DFT results

Formula & System & Theory & Result \\
\hline
gaseous SrI⁺ & singlet, cation of: strontium monoiodide & ωB97X-D3(BJ) & net Hirshfeld charge on the Sr atom 1.25 e; net Hirshfeld charge on the I atom -0.25 e \\
gaseous SrO & name: strontium monoxide & ωB97X-D3(BJ) & net Hirshfeld charge on the Sr atom 0.80 e; net Hirshfeld charge on the O atom -0.80 e \\
gaseous SrCp & name: (cyclopentadienyl)strontium & ωB97X-D3(BJ) & net Hirshfeld charge on the Sr atom 0.40 e; charge on the Cp moiety from Hirshfeld population analysis -0.40 e; unpaired spin population on strontium from Hirshfeld analysis 0.94; integrated spin density on the cyclopentadienyl moiety (Hirshfeld partitioning) 0.06 \\